compound; case; method; remark; result
cubic Laves phase CaNi2; substitutional Sr on the Ca site, 1 in every 8 substituted; DFT-PBEsol; -; ΔE_sub 0.7 eV
CdI2-type PtSe2; substitutional Bi on the Se site, 1 in every 18 substituted; PBE+D3(BJ); doubtful; N(E) within ~0.4 eV of EF 0.268 states/eV per atom